First-principles data

When RP-phase Sr5Hf4O13 (Cmc21 symmetry, no applied stress, a ≤ b in the frame of the ideal RP cell) is calculated with PBEsol (remark: not checked against measurements), the avg. ∠M–X–M (X = anion linking MX₆ octahedra) is 157.2 degrees and the largest deviation of α, β or γ from 90° is 0.2 degrees.
When interstitial Ag in 4H-SiC (P63mc) (4H polytype, charge 0, spin 1/2, about Cs symmetry, nucleus: Ag with 5 C at 2.00 to 2.44 Å and 5 Si at 2.15 to 2.46 Å, part of the defect, 2.15 Å from the atom with the most spin) is calculated with r2SCAN on HSE06 geometries (remark: transition-metal guests' couplings missed their lab check; this charge is never the stable one), the isotropic ¹⁰⁷Ag hf constant is 11.4 MHz and the axial component b of the ¹⁰⁷Ag hyperfine tensor (A_∥ = A_iso + 2b) is -3.39 MHz.
When initially bare (110)-oriented rutile GeO2 after a surface uptake of 1.9 × 10¹⁴ HCl/cm² (1.07 nm² surface cell) is calculated with r2SCAN+rVV10 (remark: from a provisional projection; sensitive to the slab's thickness), the ⟨ICOHP⟩ of intact O–Ge back bonds, before modification, surface O sites taking up 1 added H is -7.64 eV and the average O-Ge back-bond ICOHP after surface modification (unbroken bonds, surface O with 1 added H) is -5.24 eV.
When the gas-phase abstraction Cu(Me-amd) + O → Cu(CH3NC(CH2)NCH3) + OH (Me-amd: N,N'-dimethylacetamidinate) is calculated with PBE0-D3(BJ)//ωB97X-D3(BJ) (remark: the same calculation in ωB97M-V missed its lab check on transition metals' reaction enthalpies), the enthalpy change of the reaction at 298 K is -34.1 kJ mol⁻¹.
We ran RPBE on a single P adatom on bare Ti-terminated TiN(111) (remark: the same calculation in r2SCAN+rVV10 missed its lab check on barriers; the program warned about an electronic state; the slab's magnetism may be an artefact) and found that its E_d (hopping, easiest direction) is 0.212 eV.
When a free-standing (001) film of 6 cation layers cut from polar orthorhombic (Pca21) Hf0.5Zr0.5O2 (polar axis c, Hf and Zr in alternate planes, 1×2 cell, with 2 × (OH⁻ added on the positive face and H⁺ added on the negative face), doped with 1 N for O and 1 F for O per 53 Å² cell, dopants in the middle layers) is calculated with one-shot HSE06 on r2SCAN+rVV10 orbitals and geometries (remark: not checked against measurements), the N substitution energy, HF and NH3 consumed and H2O produced is 1.634 eV per N.
When SiH2Cl2 adsorbed on Si-terminated NbSi2(10-12) precovered with 6.5 Br per nm² (surface cell area 1.53 nm²) is calculated with rev-vdW-DF2 (remark: the surface itself rearranges; an adsorbed state may be short-lived), the net Bader charge of the adsorbate is -0.02 e, the ΔΦ_ads is 0.09 eV and the largest harmonic frequency of the adsorbed species is 2233 cm⁻¹.
When an H atom (neighbours Zn at 1.82 Å (which has 4 O), In at 1.98 Å (5 O); nearest O at 2.27 and 2.45 Å; H at 1.260 Å) at two interstitial H from a split H2 (charge 0; as one H on metal and a hydroxyl; the metals nearest to either H are Zn at 1.8 Å, In at 2.0 Å, Zn at 2.5 Å, In at 2.6 Å and In at 2.6 Å) in amorphous In-Zn-O with In:Zn = 2:1 is calculated with HSE06 on r2SCAN geometries (remark: such values missed their lab check, which had only other elements; a learned potential made the glass), the ²H C_Q is -0.033 MHz and the asymmetry η_Q of the quadrupole coupling tensor is 0.35.
When an O atom (bonded to 1 In and 2 Ga; 2.15 Å from the defect) at interstitial H (charge +1; as a hydroxyl; nearest metals In at 2.6 Å, Ga at 2.7 Å, In at 2.7 Å, In at 2.8 Å and In at 2.8 Å) in amorphous In-Ga-Zn oxide (In:Ga:Zn = 3:1:1) is calculated with LAK on r2SCAN geometries (remark: such values missed their lab check; a learned potential made the glass), the nuclear quadrupole coupling constant C_Q of ¹⁷O is 5.43 MHz.
We ran r2SCAN on zinc diffusion by exchange with a vacancy in WC (P-6m2, #187) (W-site substitutional–vacancy pair, vacancy also on the W site) and found that its Q_Bader(Zn), lowest-energy state is 0.83 e, its local magnetic moment on Zn in the most stable configuration is 0 μB, its relaxation volume Ω_rel of the lowest-energy state is -2.0 Å3, its shortest Zn–C interatomic distance in the most stable configuration is 2.23 angstrom and its shortest Zn–W interatomic distance in the most stable configuration is 2.77 angstrom.
We ran rev-vdW-DF2 on N adsorbed on the Al/Co-terminated (110) surface of CoAl with 14.3 preadsorbed O atoms per nm² (surface cell area 0.91 nm²) (remark: this method missed its lab check on clean surfaces; the surface itself rearranges; the layer rearranges into a lower form than its reference; an adsorbed state may be short-lived; may include a further rebuilding of the surface; the layer is metastable) and found that its formation energy ΔE_f with respect to gaseous NH3 and H2 is 0.34 eV and its coverage-induced change in adsorption energy from the clean surface (positive if weaker) is 0.30 eV.
When Ru on In's site in bixbyite In2O3 (Ia-3) (charge +1, spin 1, on the In site with 6 O at a mean 2.18 Å, about Ci symmetry, nucleus: Ru with 6 O at 1.97 to 2.05 Å, part of the defect and with the most spin) is calculated with DD-PBE0 on HSE06 geometries (remark: transition-metal guests' couplings missed their lab check; the orbital term is left out, and may be large), the ¹⁰¹Ru Fermi-contact hyperfine parameter is 76.6 MHz and the ¹⁰¹Ru anisotropic hyperfine constant b (A∥ = a + 2b) is -18.2 MHz.
We ran G0W0@ωB97X-D3(BJ)//ωB97X-D3(BJ) on gaseous CH3F (name: fluoromethane) (remark: not checked against measurements) and found that its negative of the energy of occupied level 4 relative to vacuum, counted from the highest, degenerate levels grouped is 23.6 eV and its negative of the energy of occupied level 5 relative to vacuum, counted from the highest, degenerate levels grouped is 37.4 eV.
When the gas-phase abstraction Ir(EtCp)(CO)2 + Cl → Ir(cyclo[C(CH2CH2)CHCHCHCH])(CO)2 + HCl is calculated with transition-state theory with Eckart tunneling on ωB97M-V//ωB97X-D3(BJ) (remark: not checked against measurements; the pair may be trapped as a complex), the log10 k at 100 °C (high-pressure limit, k in cm³ molecule⁻¹ s⁻¹) is -10.7, the log10 k at 200 °C (high-pressure limit, k in cm³ molecule⁻¹ s⁻¹) is -10.9, the log10 k at 300 °C (high-pressure limit, k in cm³ molecule⁻¹ s⁻¹) is -11.1 and the log10 k at 400 °C (high-pressure limit, k in cm³ molecule⁻¹ s⁻¹) is -11.2.
We ran r2SCAN+rVV10 with HSE06 band edges on the Pt_i defect in stibnite (Sb2S3) (remark: a lower state may be missing) and found that its zero-phonon line for electron capture in charge state +4 is 1.03 eV.
When ordered Sn-for-In substitution (1 per 8 In sites) in InP (F-43m, #216) (electrically neutral F-43m cell of In7SnP8, shear loading along [11-2] on (111), fully relaxed apart from the imposed shear) is calculated with r2SCAN, the length of the most stretched In–P bond at 0% shear strain is 2.569 angstrom, the length of the most stretched In–P bond at 1.4% shear strain is 2.565 angstrom, the length of the most stretched In–P bond at 3.5% shear strain is 2.558 angstrom, the length of the most stretched In–P bond at 7% shear strain is 2.549 angstrom, the length of the most stretched In–P bond at 10.5% shear strain is 2.540 angstrom and the length of the most stretched In–P bond at 14% shear strain is 2.538 angstrom.